When the interface between Al(001) and BaF2(111) is calculated with r²SCAN+rVV10 with HSE06 band edges, the electron barrier is 2.52 eV. We ran r²SCAN+rVV10 with HSE06 band edges on TiN(001) on ZnAl2O4(001) (spinel structure) and found that its electron barrier is 1.37 eV.